First-principles data

1. GaAlN2 [R-3m], +2.4% uniaxial strain along [11-20], other dimensions held: DFT (PBEsol) strain-induced change in total energy 8.101 meV atom⁻¹, uniaxial normal stress (compression negative) 12.04 GPa
2. AgCuTl2S4 [I-42m], under biaxial strain of +3.6% in the (001) plane: PET-MAD-S 1.6 (machine-learned potential) strain-induced change in total energy 8.932 meV atom⁻¹, direction-averaged in-plane stress σip (positive for tension) 1.643 GPa
3. Ba4SrO5 [I4/m], +2.25% shear strain between [110] and [001]: DFT (r2SCAN) strain-induced change in total energy 1.194 meV atom⁻¹, shearing stress (τ) 0.831 GPa
4. MoN2 [P-6m2], under biaxial strain of -3% in the (0001) plane, other dimensions fixed: PET-MAD-S 1.6 (machine-learned potential) strain-induced change in total energy 46.48 meV atom⁻¹, direction-averaged in-plane stress σip (positive for tension) -28.89 GPa
5. SrCaAu2Ga2 [P-3m1], [1-100] axis strained uniaxially by -1.5%: SevenNet-0 (machine-learned potential) strain-induced change in total energy 0.912 meV atom⁻¹, uniaxial normal stress (compression negative) -0.812 GPa
6. Cu2Sb-type MnAlGe [P4/nmm], under biaxial strain of +2% in the (110) plane, other dimensions fixed: HSE12 (remark: doubtful) strain-induced change in total energy 6.667 meV atom⁻¹, direction-averaged in-plane stress σip (positive for tension) 1.821 GPa
7. HfTiSi2O8 [C222], uniaxial strain ∥ [010]: -2.25%, transverse dimensions constant: DFT (r2SCAN) strain-induced change in total energy 5.613 meV atom⁻¹, uniaxial normal stress (compression negative) -7.598 GPa
8. LiI [P-3m1], +0.5% uniaxial strain along [1-100]: rVV10 strain-induced change in total energy 0.027 meV atom⁻¹, uniaxial normal stress (compression negative) 0.053 GPa
9. YCo4Ga [F-43m], [001] axis strained uniaxially by -1%: PET-OMat-S (machine-learned potential) strain-induced change in total energy 0.204 meV atom⁻¹, uniaxial normal stress (compression negative) -0.490 GPa
10. BaSr2ZnSi2O8 [P-3m1], under biaxial strain of -1.5% in the (11-20) plane: DFT (r2SCAN) strain-induced change in total energy 4.474 meV atom⁻¹, direction-averaged in-plane stress σip (positive for tension) -3.737 GPa
11. In5GaP5As [P3m1], under biaxial strain of -1% in the (11-20) plane: DFT (r2SCAN) strain-induced change in total energy 2.183 meV atom⁻¹, direction-averaged in-plane stress σip (positive for tension) -1.394 GPa
12. Ga2Te5 [I4/m], +1.2% uniaxial strain along [001]: DFT (PBEsol) strain-induced change in total energy 0.828 meV atom⁻¹, uniaxial normal stress (compression negative) 0.730 GPa
13. LaAlSeS [Pm], under biaxial strain of -0.8% in the (001) plane: PET-OMAD-S (machine-learned potential) strain-induced change in total energy 1.006 meV atom⁻¹, direction-averaged in-plane stress σip (positive for tension) -0.880 GPa
14. B3 BeS, under biaxial strain of +2% in the (111) plane: GAM strain-induced change in total energy 7.221 meV atom⁻¹, direction-averaged in-plane stress σip (positive for tension) 3.981 GPa
15. BaYF5 [P4/mmm], under biaxial strain of -2.25% in the (001) plane: SevenNet-l3i5 (machine-learned potential) strain-induced change in total energy 9.315 meV atom⁻¹, direction-averaged in-plane stress σip (positive for tension) -4.686 GPa
16. orthorhombic Ag3Sn, under biaxial strain of +2% in the (001) plane: SCAN+rVV10 (remark: doubtful) strain-induced change in total energy 6.119 meV atom⁻¹
17. Ra2AuInO4 [P4/mmm], +0.75% biaxial strain in the (110) plane: DFT (r2SCAN) strain-induced change in total energy 1.249 meV atom⁻¹, direction-averaged in-plane stress σip (positive for tension) 1.366 GPa
18. In4Sb3P [Cm], [001] axis strained uniaxially by -1%: DFT (r2SCAN) strain-induced change in total energy 0.564 meV atom⁻¹, uniaxial normal stress (compression negative) -0.590 GPa
19. SrHgSi [P63/mmc], [0001] axis strained uniaxially by +1.6%: DFT (r2SCAN) strain-induced change in total energy 1.341 meV atom⁻¹
20. Y2PdAg [P4/mmm], under biaxial strain of -1% in the (110) plane: optB88-vdW strain-induced change in total energy 1.842 meV atom⁻¹, direction-averaged in-plane stress σip (positive for tension) -1.208 GPa
21. CaLa2Zn [P4/mmm], +1.6% biaxial strain in the (100) plane: PET-OMat-S (machine-learned potential) strain-induced change in total energy 2.228 meV atom⁻¹, direction-averaged in-plane stress σip (positive for tension) 0.649 GPa
22. h-BN-type MgO, under biaxial strain of +1.5% in the (11-20) plane, other dimensions fixed: DFT (r2SCAN) strain-induced change in total energy 4.397 meV atom⁻¹, direction-averaged in-plane stress σip (positive for tension) 4.504 GPa
23. In3AlSe6 [R3], under biaxial strain of +1.5% in the (0001) plane, other dimensions fixed: DFT (r2SCAN) strain-induced change in total energy 5.690 meV atom⁻¹, direction-averaged in-plane stress σip (positive for tension) 2.389 GPa
24. Ga2Al5As2Sb5 [R3m], +2.4% uniaxial strain along [0001]: PET-OMat-S (machine-learned potential) strain-induced change in total energy 4.762 meV atom⁻¹, uniaxial normal stress (compression negative) 2.244 GPa
25. InGa2N3 [Imm2], +1% biaxial strain in the (100) plane: PET-MAD-S 1.6 (machine-learned potential) strain-induced change in total energy 2.836 meV atom⁻¹, direction-averaged in-plane stress σip (positive for tension) 3.549 GPa
26. SrIn2O4 [Pnma], -3% biaxial strain in the (010) plane: DFT (r2SCAN) (remark: doubtful: two programs disagree under PBEsol) strain-induced change in total energy 20.20 meV atom⁻¹
27. CrSbF6 [R-3], +1.5% shear, axes [1-100] and [0001]: PET-OMat-S (machine-learned potential) strain-induced change in total energy 0.188 meV atom⁻¹, shearing stress (τ) 0.332 GPa
28. AgBC4N4 [P-43m], [111] axis strained uniaxially by +0.75%: PET-MAD-S 1.6+D3(BJ) (machine-learned potential) strain-induced change in total energy 0.014 meV atom⁻¹, uniaxial normal stress (compression negative) 0.100 GPa
29. Al4P3As [P-4m2], under biaxial strain of +2% in the (001) plane: DFT (PBEsol) strain-induced change in total energy 6.088 meV atom⁻¹, direction-averaged in-plane stress σip (positive for tension) 2.277 GPa
30. InAl2BN4 [P-42m], uniaxial strain ∥ [001]: +3.6%, transverse dimensions constant: DFT (PBEsol) strain-induced change in total energy 12.16 meV atom⁻¹, uniaxial normal stress (compression negative) 10.73 GPa
31. Cd2Hg2ZnSe5 [R3m], under biaxial strain of +2.4% in the (10-10) plane, other dimensions fixed: DFT (r2SCAN) strain-induced change in total energy 11.41 meV atom⁻¹, direction-averaged in-plane stress σip (positive for tension) 2.593 GPa
32. Li2O [P42/mnm], under biaxial strain of -3.6% in the (110) plane: DFT (r2SCAN) strain-induced change in total energy 17.34 meV atom⁻¹, direction-averaged in-plane stress σip (positive for tension) -8.921 GPa